crystal, space group, case, theory, remark, result
tetragonal Hf3GeO8, No. 121, "Nb-on-Hf substitution, site 4d at 0 0.5 0.25, in the growth that favours it most", r²SCAN with HSE06 band edges, further charges may be stable, energy of formation for net charge +1 with the electron chemical potential at the VBM -3.32 eV; energy of formation for net charge 0 with the electron chemical potential at the VBM 0.80 eV; energy of formation for net charge -1 with the electron chemical potential at the VBM 5.43 eV
Sr2MgWO6, I4/m, "Sr on Mg's site, in the growth that favours it most", r²SCAN with HSE06 band edges, -, energy of formation for net charge +1 with the electron chemical potential at the VBM 1.08 eV; energy of formation for net charge 0 with the electron chemical potential at the VBM 2.11 eV
2H-BaNiO3, P63/mmc, "Y on Ba's site, in the growth that favours it most", r²SCAN with HSE06 band edges, further charges may be stable, energy of formation for net charge +1 with the electron chemical potential at the VBM -0.19 eV; energy of formation for net charge 0 with the electron chemical potential at the VBM 2.08 eV
hexagonal K2HfH6, No. 189, "K vacancy, in equilibrium with the phases into which the crystal would decompose", r²SCAN with HSE06 band edges, further charges may be stable, energy of formation for net charge +2 with the electron chemical potential at the VBM 0.35 eV
orthorhombic Ba2Y(CO3)2F3, No. 60, "Ba-on-Y antisite, in the growth that favours it most", r²SCAN with HSE06 band edges, further charges may be stable, energy of formation for net charge 0 with the electron chemical potential at the VBM 1.41 eV; energy of formation for net charge -1 with the electron chemical potential at the VBM 3.16 eV
TiSnO4, Cm, "Nb on Ti's site, site 2a at 0.34 0 0.82, in the growth that favours it most", r²SCAN with HSE06 band edges, further charges may be stable, energy of formation for net charge +1 with the electron chemical potential at the VBM -2.85 eV; energy of formation for net charge 0 with the electron chemical potential at the VBM 0.26 eV
orthorhombic lithium tantalate (LiTaO3), No. 62, "Li-on-Ta antisite, in the growth that favours it most", r²SCAN with HSE06 band edges, further charges may be stable, energy of formation for net charge 0 with the electron chemical potential at the VBM 5.38 eV; energy of formation for net charge -1 with the electron chemical potential at the VBM 6.74 eV; energy of formation for net charge -2 with the electron chemical potential at the VBM 8.61 eV; energy of formation for net charge -3 with the electron chemical potential at the VBM 10.02 eV; energy of formation for net charge -4 with the electron chemical potential at the VBM 11.58 eV
moissanite-6H (silicon carbide), -, "B-on-C substitution, site 2b at 1/3 2/3 0.04, in the growth that favours it most", r²SCAN with HSE06 band edges, -, energy of formation for net charge -1 with the electron chemical potential at the VBM 2.94 eV